Crystal; Space group; Theory; Volume per atom [A^3/atom]
ordered Mg₀.₅Hg₀.₂₅Cd₀.₂₅Te; P3m1; SevenNet-0 (machine-learned potential); 35.5